DFT results

## Si dangling bond (backed by two N and one O) with Sb in place of the Si near the interface of SiO2 on Si3N4, at a depth of 0.7 Å in amorphous Si₃N₄ from interface 2
HISS results
remark: one site in one model; shallow levels aren't counted
stable charge state at the VBM of amorphous Si₃N₄: 0.00 e
equilibrium charge state at E_F = E_C in a-Si₃N₄: -2 e

## gaseous HfCp2(OH)2, name: bis(cyclopentadienyl)dihydroxohafnium
r²SCAN-D4//ωB97X-D3(BJ) results
remark: not checked against measurements; more diffuse functions might bind the anion more; the ion is at best metastable
EA_ad: -0.37 eV
vertical detachment energy of the anion: 0.32 eV

## perovskite SrHfO3 with 2 Ga for Hf and 1 O vacancy in 8 formula units, lowest arrangement found, stress-free, space group Amm2
r²SCAN+rVV10 results
remark: not checked against measurements
maximum deviation of oxygen from its ideal crystallographic position: 0.55 Å

## aqueous conversion of [GaCl3(H2O)] (tetrahedral, singlet) to [GaCl3(H2O)2] (trigonal bipyramidal, singlet), reaction balanced with liquid water
PBE0-D3(BJ)/SMD//B3LYP-D4 with no outer waters results
remark: not checked against measurements
standard Gibbs energy difference (products − reactants) at 25 °C: 11.1 kJ/mol

## monoclinic HfO₂ (P2₁/c), As-for-O substitution (As_O), O site in a shell of 4 Hf, mean radius 2.20 Å, charge states +4 and +3 with net moments of 1 μB and 0 μB respectively
DD-r²SCAN results
remark: it has rearranged away from the named sites; one charge is never the lowest (negative U); an unsure charge correction
ΔQ (+4/+3): 2.51 amu^½ Å
ΔR_max between charge states +4 and +3: 0.10 Å

## substitutional Zr at the Al site 2.2 Å below the Al/Ir-terminated IrAl(110) surface
r²SCAN+rVV10 on rescaled rev-vdW-DF2 geometries results
remark: the same calculation in rev-vdW-DF2 missed its lab check on pure metals
substitution energy E_sub (Zr on the Al site, elemental solid reference states): 0.45 eV
solute segregation energy (zero at the corresponding site 4.4 Å deep, negative where this site is more stable): -0.40 eV

## low-density amorphous InGaZnO₄ (5.53 g/cm³), O atom (bonded to 1 In, 1 Ga and 1 Zn; 3.11 Å from the defect) at an O vacancy holding two H (charge 0; as two H on metals; the missing O was bonded to 1 In and 2 Ga; nearest metals Ga at 1.6 Å, In at 2.2 Å, Ga at 2.5 Å, Zn at 2.9 Å and Ga at 3.6 Å)
LAK on r²SCAN geometries results
remark: such values missed their lab check; a learned potential made the glass
electric quadrupole coupling constant C_Q of the O-17 nucleus: -4.03 MHz

## amorphous In-Zn-O with In:Zn = 5:1, O atom (bonded to 4 In; to 5 In without the defect; 3.59 Å from the defect) at an O vacancy (charge +2; the missing O was bonded to 3 In and 1 Zn; nearest metals Zn at 2.5 Å, In at 2.6 Å, In at 2.7 Å, In at 2.7 Å and In at 3.0 Å)
r2SCAN results
remark: such values missed their lab check; a learned potential made the glass
electric quadrupole coupling constant C_Q of the O-17 nucleus: -1.88 MHz
asymmetry parameter of the nuclear quadrupole interaction: 0.70